Computed values

α-GaPO4 [P3121] (-1% biaxial strain in the (0001) plane) was studied in PBE, where its lattice strain Δd/d_0 of the (0001) planes equals 0.506 %.